Computed values

free-standing rutile (P42/mnm) TiO2(001) slab with 3 cation layers, uncovered surfaces, symmetry kept fixed
functional: r2SCAN on r2SCAN+rVV10 geometries
remark: not checked against measurements; these methods wrongly put other TiO2 phases below rutile; keeps its phase only while its symmetry is held
energy relative to the bulk rutile (P42/mnm) phase: 1941.4 meV per cation